| Crystal | Space group | System | Functional | Remark | Result |
|---|---|---|---|---|---|
| the gas-phase addition WOF4 + HF → W(OH)F5 | - | - | PBE0-D3(BJ)//ωB97X-D3(BJ) (ωB97X-V for some structures) | not checked against measurements | activation enthalpy at 298 K relative to the separated reactants on the singlet surface 55.3 kJ mol⁻¹ |
| monoclinic hafnium(IV) oxide | #14 | Sn_Hf-C_O associate, most stable geometry for each charge state | r2SCAN | not checked against measurements | (+2/+4) charge transition level above the VBM 1.73 eV; pressure derivative of the (+4/+2) level position above the valence-band maximum -18 meV/GPa; linear pressure coefficient of E_CBM − ε(+4/+2) 23 meV/GPa |
| α-cristobalite SiO2(101) slab with 4.9 single Si–OH groups per square nanometer of surface | - | reaction O-H* + LaCp3 → O-La(C5H5)2* + CpH (first ligand exchange), slab area 1.63 nm² per cell | transition-state theory on HSE06-D3(BJ)//r2SCAN+rVV10 | r2SCAN+rVV10 missed its lab check on barriers; the products lie above the transition state | decadic logarithm of the unimolecular rate constant (s⁻¹) for reaction of the adsorbed complex at 100 °C 3.7; decadic logarithm of the unimolecular rate constant (s⁻¹) for reaction of the adsorbed complex at 200 °C 5.5; decadic logarithm of the unimolecular rate constant (s⁻¹) for reaction of the adsorbed complex at 300 °C 6.7; decadic logarithm of the unimolecular rate constant (s⁻¹) for reaction of the adsorbed complex at 400 °C 7.6 |
| monoclinic zirconium(IV) oxide | - | N_O-Al_Zr associate, charge +3, spin 1/2, on the O site with 3 Zr at a mean 2.09 Å, about C1 symmetry, nucleus: Zr with 7 O at 2.07 to 2.31 Å, 3.23 Å from the atom with the most spin | HSE06 | the isotropic part lacks core polarization | ⁹¹Zr anisotropic hyperfine coupling constant b (A∥ = a + 2b) -3.12 MHz |
| reaction Mo(Cp)* + H* → Mo* + CpH* on Mo/N-terminated β-Mo2N(001) | - | - | r2SCAN+rVV10//rev-vdW-DF2 | this method puts whole depositions too far uphill | energy of reaction with all species adsorbed separately 0.87 eV |
| wet-etch step in which aqueous F⁻ breaks the Si-Ge bond of the SiGe cluster model SiF3-Ge(GeH3)3 | - | 1 M etchant, 3 more waters treated explicitly, associative channel | PBE0-D3(BJ)/SMD//B3LYP-D4 | this method missed its lab check | fourth-intermediate Gibbs energy measured from the separated reactants, with the bond broken and a new group on the center, 25 °C -0.5 kJ mol⁻¹; TS5 Gibbs free energy w.r.t. reactants at infinite separation (H transfer, 25 °C) 0.2 kJ mol⁻¹; Gibbs free energy of the product complex relative to the separated reactants at 25 °C -86.4 kJ mol⁻¹ |
| H2O adsorbed on Mo(110) precovered with 12.5 CO per nm² | - | 1.12 nm² cell | rev-vdW-DF2 | this method missed its lab check on clean surfaces | adsorption energy E_ads (negative = bound) -0.50 eV; shift in adsorption energy vs. the clean surface (positive if weaker) 0.18 eV |
| iridium | #225 | decohesion between adjacent (110) planes, stepped fracture surface, lateral cell size 2.72 Å by 7.69 Å | PBEsol on rescaled r2SCAN geometries | not checked against measurements; may be of another magnetic state | ideal work of separation to form two relaxed surfaces in the most favorable configuration found with r2SCAN 6.60 J/m^2 |
| hexafluoroacetylacetone (enol) adsorbed on Si(111), with one CH3 on each top Si atom | - | molecularly adsorbed at 0.87 per nm² | r2SCAN+rVV10 | not checked against measurements | adsorption energy (negative if bound) -0.50 eV |
| SiO2 on GaN(1-100) | - | O vacancy (charge 0; 1.4 Å into the amorphous SiO2 from the interface; nearest its centre are Si at 1.4 Å, Si at 1.4 Å and O at 2.2 Å) in a stack | PBEsol on HSE06 geometries | atoms' shifts narrowly missed their lab check; one small model of the interface | initial-state O 1s core-electron binding energy shift (ΔCEBE) induced by the defect on one atom lying 2.7 Å from its centre, the 2nd of 3 classes at that radius from highest to lowest value -0.04 eV; defect-induced ΔE_B(O 1s) (initial state, one atom 2.7 Å from the defect center, highest of 3 distinct values there) 0.14 eV; initial-state shift in the 1s binding energy of one nitrogen atom caused by the defect centered 2.8 Å away -0.04 eV; initial-state shift in the 2p binding energy of one silicon atom caused by the defect centered 2.9 Å away 0.08 eV; initial-state shift in the 2p binding energy of one gallium atom caused by the defect centered 3.2 Å away -0.06 eV; initial-state shift in the 1s binding energy of one oxygen atom caused by the defect centered 3.4 Å away 0.00 eV |
| zinc-blende ZnS | F-43m | interstitial H, net spin 1 μB at charge 0 and 0 μB at charge -1 | HSE06 + one-dimensional multiphonon theory | one charge is never the lowest (negative U); from an extrapolated curve; other routes probably dominate; such values missed their lab check badly, and real capture can be far faster | hole trapping cross-section at 300 K, direct multiphonon mechanism, trap charge -1 before capture 6e-19 cm²; hole trapping cross-section at 150 K, direct multiphonon mechanism, trap charge -1 before capture 2.6e-20 cm²; hole trapping cross-section at 450 K, direct multiphonon mechanism, trap charge -1 before capture 5.4e-18 cm²; direct multiphonon hole capture coefficient at 300 K for the defect in charge state -1 6.9e-12 cm³/s; thermal activation energy of σ_p near 300 K, hole capture by the defect in charge state -1 0.14 eV |
| amorphous phase of In-Ga-Zn-O with 1:2:1 cation stoichiometry | - | O atom (neighbours Ga at 1.85 Å (which has 4 O), Ga at 1.87 Å (4 O), Zn at 1.94 Å (3 O); 2.62 Å from the defect) at an O vacancy (charge 0; the missing O was bonded to 2 In, 1 Ga and 1 Zn; nearest metals Zn at 1.7 Å, In at 2.1 Å, In at 2.1 Å, Ga at 2.5 Å and In at 3.3 Å) | r2SCAN | such values missed their lab check; a learned potential made the glass; the sign means little, as η is near 1 | C_Q (e²qQ/h) of ¹⁷O 4.48 MHz; asymmetry parameter η of the electric field gradient tensor 0.98 |
| ferroelectric lithium metaniobate | - | Pd_i | r2SCAN | this charge state isn't settled | Q_Bader(Pd), q = +6 1.67 e |
| Li and Y co-doped wurtzite ZnO (16.7% and 16.7% of cation sites, respectively) | - | no applied stress, one SQS realization with cell contents Zn32Li8Y8O48 | HSE06 on r2SCAN+rVV10 geometries | this method missed its lab check | calculated bandgap (counting any defect levels) 3.14 eV |
| C | Fd-3m | Fe on C's site, charge -1, spin 1/2, about C3v symmetry, nucleus: C with 4 C at 1.52 to 1.55 Å, 3.97 Å from the atom with the most spin, mean of 3 alike | DD-PBE0 on HSE06 geometries | - | ¹³C Fermi contact term a 11.5 MHz; ¹³C anisotropic hyperfine parameter b (A∥ = a + 2b) 1.04 MHz; atomic spin population (Voronoi partitioning) 0.008 electrons |
| surface-bound S atom on the Al-terminated NiAl(100) slab | - | S coverage 1.5 atoms/nm², lowest-energy site | r2SCAN+rVV10 on rescaled rev-vdW-DF2 geometries | the same calculation in rev-vdW-DF2 missed its lab check on pure metals; the clean slab may be magnetic | ΔE_S = E(S*) − E(*) − [E(H2S, gas) − E(H2, gas)] -2.41 eV |